Calculated properties

Crystal; System; Theory; Remark; Initial-state C 1s core-level binding-energy shift relative to the perfect crystal (single atom 2.6 Å from the defect center, lower value of the 2 inequivalent sites at that distance) [eV]; C 1s BE(defective) − BE(pristine), initial state only, single atom, higher-valued of 2 kinds of site at 2.6 Å from the defect centre [eV]; Initial-state shift in C 1s core-electron binding energy (ΔCEBE) from its perfect-crystal value, for a single atom 2.7 Å from the defect center [eV]; ΔEB(C 1s) relative to the perfect crystal (initial state, mean of 2 atoms 3.6 Å from the defect centre) [eV]; ΔEB(C 1s) relative to the perfect crystal (initial state, mean of 2 atoms 3.8 Å from the defect centre) [eV]
4H-silicon carbide; N_C–V_Si center, 4H, q = -3, Si site (4 × C at 1.88–1.89 Å) + C site (4 × Si at 1.88–1.90 Å); r2SCAN; such values missed their lab check; -2.87; -2.70; -2.85; -0.85; -0.95